DFT results

| formula | symmetry | functional | calculated least direct gap [eV] | calculated band gap with spin-orbit coupling [eV] |
|---|---|---|---|---|
| Na6LiAl3Ge2O12 | P1 | HSE | 4.68 | 4.62 |